Calculations on TaNbO2Cl4 (space group C2) with r²SCAN+rVV10 with independent particles and HSE06's gap yield an electronic permittivity by independent particles of 5.08, a limiting solar efficiency of a film 500 nm thick of 9.8 % and an absorption coefficient at 589 nm of 1.22 per μm.
With r2SCAN, we obtain for Zr2HCl2 (space group C2/m) a root-mean-square Fermi velocity of 4.72 10⁵ m/s and a ratio of the highest to the middle plasma frequency in r2SCAN of 1.4.
As measured, BaGa2SiSe6 (trigonal, R3) has a band gap of 2.88 eV. Calculations on BaGa2SiSe6 (space group P1) with HSE06 yield a calculated least direct gap of 3.29 eV.
Calculations on HgAlS2 (space group P21/c) with r²SCAN+rVV10 yield a net magnetic moment of 0.0 μB per atom.